Simulation summary

Sc3PdCu2Al3 in P-62m was studied in r2SCAN meta-GGA, where its modulus of the palladium nuclear quadrupole coupling e²Qq/h equals 105 MHz, its highest nuclear quadrupole resonance frequency of palladium equals 31.4 MHz, its zz component of the Cu electric-field-gradient tensor in its principal axis system equals 4.62 ×10²¹ V/m², its Cu-site field-gradient asymmetry parameter equals 0.00, its modulus of the copper nuclear quadrupole coupling e²Qq/h equals 24.6 MHz and its highest nuclear quadrupole resonance frequency of copper equals 12.3 MHz.

Within r2SCAN meta-GGA, AlTiVO6 in P42nm is found to have a modulus of the titanium nuclear quadrupole coupling e²Qq/h of 7.97 MHz, a highest nuclear quadrupole resonance frequency of titanium of 1.70 MHz, a zz component of the V electric-field-gradient tensor in its principal axis system of 3.43 ×10²¹ V/m², a V-site field-gradient asymmetry parameter of 0.29, a modulus of the vanadium nuclear quadrupole coupling e²Qq/h of 4.31 MHz and a highest nuclear quadrupole resonance frequency of vanadium of 0.915 MHz.